Simulation summary

With r2SCAN, we obtain for La5NiGe3 (P63/mcm) a plasma frequency of 1.89 eV, a rms Fermi velocity of 2.25 ×10⁵ m/s, a resistivity times mean free path of 33.9 ×10⁻¹⁶ Ω m², a lowest plasma frequency of 1.55 eV, a highest plasma frequency of 2.42 eV and a resistivity times mean free path along best axis of 21.2 ×10⁻¹⁶ Ω m².